According to CCSD(T)//ωB97X-D3(BJ), the gas-phase dissociative ionization e⁻ + GeH3(NHtBu) → GeH2(NHtBu) + H⁺ + 2 e⁻ (remark: not checked against measurements) has a minimum energy thermochemically required for the reaction at 0 K of 17.04 eV.
According to HSE06 band edges on the r2SCAN+rVV10 line-up, an orthorhombic (Pca2_1) Hf0.5Zr0.5O2(001) ferroelectric capacitor with Ti-terminated TiN(111) electrodes at zero bias (8 cation planes thick, ordered alloy, rock-salt TiN strained to the film, abrupt single-domain model, polarization relative to cubic fluorite, Ta in place of the metal of the electrode's first plane at the top interface, polarized away from the top interface) (remark: this method missed its lab check; the film became distorted at an interface) has an electron Schottky barrier height with polarization pointing away from the interface of 1.40 eV, an n-type SBH (polarization into the interface) of 0.81 eV, a hole Schottky barrier height with polarization pointing away from the interface of 4.34 eV and a φ_Bp at the interface where P points from the film into the electrode of 4.92 eV.
At the r2SCAN+rVV10 level, an α-In2Se3-type monolayer of In2SeTe2 (Se-In-Te-In-Te from the bottom) (the polar form is the one with its fourfold metal below, uniform polarization reversal at fixed lattice, starting with the fourfold metal below and sixfold above, s is the path length over all atoms) (remark: not checked against measurements; rough, as the gap is nearly or fully closed) shows a z of the middle anion minus the mean metal z at s = 2.87 Å of -0.05 Å, a z of the middle anion minus the mean metal z at s = 3.31 Å of -0.16 Å, a z of the middle anion minus the mean metal z at s = 3.75 Å of -0.26 Å, a z of the middle anion minus the mean metal z at s = 4.04 Å of -0.32 Å, a z of the middle anion minus the mean metal z at s = 4.45 Å of -0.38 Å and a z of the middle anion minus the mean metal z at s = 4.86 Å of -0.42 Å.
At the PBEsol on r2SCAN geometries level, a silicon-on-niobium substitution in cubic niobium monocarbide (Fm-3m) (remark: not checked against measurements; the ideal crystal is unstable in this method) shows a defect formation energy of dissolved Si, chemical potentials fixed by bulk Si and bulk Nb of 3.17 eV.